Calculated properties

formula & case & method & remark & activation barrier (from the adsorbed state) [eV] \\
\hline
NiSi(010) (bare, space group Pnma, shortest axis b) & reaction Hf(NMe2)4 → C8H23HfN4* + H* (by C-H scission; Hf(NMe2)4 = tetrakis(dimethylamido)hafnium) at a full inhibitor layer of butanethiol (bound by BuSH → C4H9S* + H*; 4.4 per nm²), less one molecule per cell,, slab cell with a surface area of 1.13 nm² & rev-vdW-DF2//r2SCAN+rVV10 & not checked against measurements; crowded by its periodic images; the inhibitors move aside, over an unknown barrier; the reference layer relaxed to a lower form; the slab has a lower form & 1.96 \\